Calculated properties

Calculations on an O atom (neighbours In at 2.12 Å (which has 5 O), In at 2.19 Å (5 O), In at 2.38 Å (5 O)) in a-InGaZnO$_4$ (low density, 4.75 g/cc) (quenched structure 3, no defects, broadening of 1 eV, energy axis shifted so the ZnO peak matches experiment) with r2SCAN with half a core hole (remark: such values missed their lab check; a learned potential made the glass) yield an E$_{onset}$ (O K-edge, σ = 0.25 Mb) of 530.61 eV, a spectral centroid E$_c$ of the oxygen K-edge absorption in the range 528 to 548 eV of 537.62 eV, an O K-edge XAS peak position (1st of 2 peaks) of 532.9 eV and an O K-edge photoabsorption peak location (no. 2 of 2) of 537.8 eV.

With LAK with a full core hole on r2SCAN geometries, we obtain for an O atom (of a hydroxyl; neighbours Zn at 1.99 Å (which has 4 O), Zn at 2.03 Å (4 O), Zn at 2.09 Å (4 O); H at 0.967 Å; 0.97 Å from the defect) at interstitial H (charge +1; as a hydroxyl; nearest metals Zn at 2.5 Å, Zn at 2.5 Å, Zn at 2.5 Å, Ga at 3.2 Å and Ga at 3.2 Å) in amorphous In-Ga-Zn oxide (In:Ga:Zn = 1:2:1) (1 eV broadening, energy scale calibrated to ZnO's measured peak) (remark: such values missed their lab check; a learned potential made the glass) an E$_{onset}$ (O K-edge, σ = 0.25 Mb) of 533.36 eV, a spectral centroid E$_c$ of the oxygen K-edge absorption in the range 528 to 548 eV of 539.32 eV, an O K-edge XAS peak position (1st of 2 peaks) of 536.5 eV and an O K-edge photoabsorption peak location (no. 2 of 2) of 544.1 eV.

With r2SCAN with half a core hole, we obtain for an O atom (neighbours Ga at 1.84 Å (which has 4 O), Zn at 2.09 Å (4 O), In at 2.23 Å (6 O), In at 2.30 Å (6 O)) in a-In–Ga–Zn–O with cation ratio In:Ga:Zn = 2:1:2 (quenched structure 4, no defects, broadening of 1 eV, energy axis shifted so the ZnO peak matches experiment) (remark: such values missed their lab check; a learned potential made the glass) an E$_{onset}$ (O K-edge, σ = 0.25 Mb) of 531.86 eV, a spectral centroid E$_c$ of the oxygen K-edge absorption in the range 528 to 548 eV of 538.89 eV, an O K-edge XAS peak position (1st of 4 peaks) of 534.4 eV, an O K-edge photoabsorption peak location (no. 2 of 4) of 537.7 eV, a position of the 3rd of 4 oxygen K-edge X-ray absorption peaks of 541.1 eV and an E$_{peak}$ (O K-edge XAS, peak 4 of 4) of 545.7 eV.

With LAK with a full core hole on r2SCAN geometries, we obtain for an O atom (neighbours In at 2.08 Å (which has 5 O), In at 2.14 Å (6 O), In at 2.18 Å (6 O), In at 2.41 Å (6 O)) in a-In$_2$O$_3$ (quenched structure 1, no defects, broadening of 1 eV, energy axis shifted so the ZnO peak matches experiment) (remark: such values missed their lab check; a learned potential made the glass) an E$_{onset}$ (O K-edge, σ = 0.25 Mb) of 531.89 eV, a spectral centroid E$_c$ of the oxygen K-edge absorption in the range 528 to 548 eV of 537.61 eV, an O K-edge XAS peak position (1st of 2 peaks) of 534.0 eV and an O K-edge photoabsorption peak location (no. 2 of 2) of 538.7 eV.

With LAK with a full core hole on r2SCAN geometries, we obtain for an O atom (of a hydroxyl; neighbours In at 2.18 Å (which has 6 O), Zn at 2.20 Å (6 O), In at 2.25 Å (6 O); H at 0.978 Å; 0.98 Å from the defect) at interstitial H (charge +1; as a hydroxyl; nearest metals In at 2.6 Å, Zn at 2.6 Å, In at 2.6 Å, In at 2.6 Å and In at 2.7 Å) in a-In–Ga–Zn–O with cation ratio In:Ga:Zn = 5:1:3 (spectral broadening 1 eV, measured ZnO peak used as the energy calibration standard) (remark: such values missed their lab check; a learned potential made the glass) an E$_{onset}$ (O K-edge, σ = 0.25 Mb) of 533.54 eV, a spectral centroid E$_c$ of the oxygen K-edge absorption in the range 528 to 548 eV of 539.19 eV, an O K-edge XAS peak position (1st of 2 peaks) of 536.5 eV and an O K-edge photoabsorption peak location (no. 2 of 2) of 540.4 eV.

Calculations on an O atom (neighbours In at 2.15 Å (which has 6 O), In at 2.19 Å (6 O), In at 2.36 Å (6 O), Zn at 2.39 Å (5 O)) in a-In–Ga–Zn–O with cation ratio In:Ga:Zn = 1:1:4 (quenched structure 4, no defects, broadening of 1 eV, energy axis shifted so the ZnO peak matches experiment) with r2SCAN with a full core hole (remark: such values missed their lab check; a learned potential made the glass) yield an E$_{onset}$ (O K-edge, σ = 0.25 Mb) of 531.33 eV, a spectral centroid E$_c$ of the oxygen K-edge absorption in the range 528 to 548 eV of 537.55 eV and a X-ray energy at which the O K-edge absorption has its only peak of 532.9 eV.

With LAK with a full core hole on r2SCAN geometries, we obtain for an O atom (of a hydroxyl; neighbours Zn at 1.97 Å (which has 4 O), Zn at 2.07 Å (4 O), Zn at 2.15 Å (4 O); H at 1.006 Å; 1.01 Å from the defect) at interstitial H (charge +1; as a hydroxyl; nearest metals Zn at 2.4 Å, Zn at 2.5 Å, Zn at 2.6 Å, In at 2.7 Å and Zn at 2.8 Å) in In-Zn-O in the amorphous phase (In:Zn at. ratio 1:3) (spectral broadening 1 eV, measured ZnO peak used as the energy calibration standard) (remark: such values missed their lab check; a learned potential made the glass; includes a lasting rearrangement of the glass) an E$_{onset}$ (O K-edge, σ = 0.25 Mb) of 533.53 eV, a spectral centroid E$_c$ of the oxygen K-edge absorption in the range 528 to 548 eV of 539.38 eV and a X-ray energy at which the O K-edge absorption has its only peak of 539.4 eV.

With LAK with a full core hole on r2SCAN geometries, we obtain for an O atom (neighbours Ga at 1.85 Å (which has 4 O), Ga at 1.85 Å (4 O), Ga at 2.02 Å (5 O)) in a-Ga$_2$O$_3$ (quenched structure 2, no defects, broadening of 1 eV, energy axis shifted so the ZnO peak matches experiment) (remark: such values missed their lab check; a learned potential made the glass) an E$_{onset}$ (O K-edge, σ = 0.25 Mb) of 532.70 eV, a spectral centroid E$_c$ of the oxygen K-edge absorption in the range 528 to 548 eV of 538.80 eV, an O K-edge XAS peak position (1st of 2 peaks) of 534.2 eV and an O K-edge photoabsorption peak location (no. 2 of 2) of 541.7 eV.